Calculated properties

Task: estimate the DFT-r2SCAN result for La4IrCu (P21/m).
Answer: electrons per atom (filled shells, Cu 3d) 9.7 and band centre from the Fermi level (filled shells, Cu 3d) -3.22 eV

Q: What does DFT-r2SCAN give for Fe3PtN (Pm-3m)?
A: The formation energy is -0.22 eV per atom.

Q: What does DFT-r2SCAN give for Sc3CuAu2Zn3 (P-62m)?
A: The elastic constant (C11) is 151 GPa, the elastic constant (C12) is 80.0 GPa, the elastic constant (C13) is 95.5 GPa, the elastic constant (C33) is 118 GPa and the elastic constant (C44) is 60.0 GPa.

Task: estimate the DFT-r2SCAN result for BaSrMo2O8 (I-4m2).
Answer: volume 18.0 Å³ per atom

Task: estimate the DFT-r2SCAN result for V6Mo (C2/m).
Answer: electrons per atom (filled shells, V 3d) 4.0, band centre from the Fermi level (filled shells, V 3d) -1.45 eV, electrons per atom (filled shells, Mo 4d) 5.5 and band centre from the Fermi level (filled shells, Mo 4d) -2.23 eV

Task: estimate the r²SCAN+rVV10 result for YSc4Sb5 (Immm).
Answer: states at the Fermi level per eV per atom of its element (Y 4d) 0.17, states at the Fermi level per eV per atom of its element (Sc 3d) 0.18, states at the Fermi level per eV per atom of its element (Sb 5s) 0.001 and states at the Fermi level per eV per atom of its element (Sb 5p) 0.082

Task: estimate the DFT-r2SCAN result for Pd7P2Te (I4/mmm).
Answer: elastic constant (C11) 208 GPa, elastic constant (C12) 159 GPa, elastic constant (C13) 111 GPa, elastic constant (C33) 204 GPa, elastic constant (C44) 33.3 GPa and elastic constant (C66) 12.1 GPa

Q: What does DFT-r2SCAN give for BaCdBe2Cl8 (R-3)?
A: The volume is 22.9 Å³ per atom.